Crystal, Symmetry, System, Functional, Remark, Result
silicon, "P-1, #2", "neutral vacancy (site 4 of 4), supercell size: 32 atoms", GFN1-xTB (tight binding), -, computed energy of the lowest unoccupied state relative to the highest occupied state 0.080 eV
Sn3Ge4Si5, "P3m1, #156", "Sb on the Ge site (site 4 of 4), 1 out of 12", r²SCAN, -, computed energy of the lowest unoccupied state relative to the highest occupied state 0.000 eV
KCdSb, P4/nmm, "S substituting for Sb, 1 in 8", LDA, -, computed energy of the lowest unoccupied state relative to the highest occupied state 0.000 eV
tin carbide, "P6_3mc, #186", "neutral Sn vacancy (site 1 of 2), supercell size: 32 atoms", HSEsol, "doubtful: the moment doesn't fit the electron count, so bands are partly filled on this k-mesh", computed energy of the lowest unoccupied state relative to the highest occupied state 0.000 eV; total spin magnetic moment of the cell 1.498 μ_B; largest on-site spin moment 0.402 μ_B
Ge4SSeTe2, "Pm, #6", "neutral interstitial Se, -1.5% biaxial epitaxial strain on (010) (ordered-phase indexing), 32-atom simulation cell", GGA-PBEsol, -, computed energy of the lowest unoccupied state relative to the highest occupied state 0.043 eV
In3GaAl2P6, "P3m1, #156", "Sn on the P site (site 4 of 6), doped with 16.7% tin", SCAN, -, computed energy of the lowest unoccupied state relative to the highest occupied state 0.000 eV
Sn2SeTe, R-3m, "As substituting for Se, 14.3% As", GGA-PBE, -, computed energy of the lowest unoccupied state relative to the highest occupied state 0.000 eV
Sb2Se2Te, "R3m, #160", -, HSE06@PBE, "doubtful: the step to a band edge, which was taken from another method's bands, may not hold here", computed energy of the lowest unoccupied state relative to the highest occupied state 0.196 eV
ordered AlP0.5As0.5, "P-4m2, #115", "neutral As vacancy, supercell size: 32 atoms", r2SCANh, -, computed energy of the lowest unoccupied state relative to the highest occupied state 0.619 eV; total spin magnetic moment of the cell 1 μ_B; largest on-site spin moment 0.046 μ_B
ordered Si0.5Ge0.5, "Imm2, #44", -, GGA-PBE, -, computed energy of the lowest unoccupied state relative to the highest occupied state 0.000 eV
rock-salt SnSe, Fm-3m, "neutral H interstitial, 32-atom cell", GGA-PBEsol, -, computed energy of the lowest unoccupied state relative to the highest occupied state 0.000 eV
ordered Ge0.625Si0.375, "P3m1, #156", -, GFN1-xTB (tight binding), -, computed energy of the lowest unoccupied state relative to the highest occupied state 0.198 eV
In3Ga3As5Sb, "P3m1, #156", -, HSE06, -, computed energy of the lowest unoccupied state relative to the highest occupied state 0.000 eV
HfPtSi, "Pnma, #62", "neutral Pt vacancy, supercell size: 24 atoms", HSE06, -, computed energy of the lowest unoccupied state relative to the highest occupied state 0.000 eV
sulfur, "P3_121, #152", "substitutional Sb dopant, 1 out of 27", r²SCAN, -, computed energy of the lowest unoccupied state relative to the highest occupied state 1.182 eV
Cu2GaInO4, P-3m1, "neutral Ga vacancy, 32-atom cell", LDA, -, computed energy of the lowest unoccupied state relative to the highest occupied state 0.000 eV
KLi4NbO5, "P-1, #2", "neutral O vacancy (site 4 of 5), supercell size: 44 atoms", HSE06, -, computed energy of the lowest unoccupied state relative to the highest occupied state 2.740 eV
InGa5P2As4, "Pm, #6", "neutral antisite As on the Ga sublattice (site 5 of 5), supercell size: 24 atoms", GGA-PBEsol, -, computed energy of the lowest unoccupied state relative to the highest occupied state 0.000 eV
palladium ditelluride, "Pa-3, #205", "Br on the Te site, doped with 12.5% bromine", WC, -, computed energy of the lowest unoccupied state relative to the highest occupied state 0.000 eV
beta-tungsten disilicide, -, "Nb on the W site, 1 out of 9", r²SCAN, -, computed energy of the lowest unoccupied state relative to the highest occupied state 0.000 eV
cadmium telluride, -, "Bi on the Te site, 1 out of 16", GGA-PBEsol, -, computed energy of the lowest unoccupied state relative to the highest occupied state 0.000 eV
TiSnS4, "P-3m1, #164", "Sb on the Ti site, 1 out of 4", PBE+D3(BJ), -, computed energy of the lowest unoccupied state relative to the highest occupied state 0.000 eV
In3P2Sb, "C222, #21", "Si on the P site (site 1 of 3), doped with 12.5% silicon", GGA-PBE, -, computed energy of the lowest unoccupied state relative to the highest occupied state 0.000 eV
Ge7Si5, "Cm, #8", "P on the Si site (site 1 of 5), doped with 20% phosphorus", LDA, -, computed energy of the lowest unoccupied state relative to the highest occupied state 0.000 eV